PBEsol predicts that ScIn2AlN4 (Cmmm) (remark: without LO-TO splitting) has a top zone-centre optical mode of 645 1/cm.
HSE06 predicts that CsCl-type IrGa (Pm-3m) (on the lattice of IrAl) has a theoretical band-gap energy of 0.00 eV.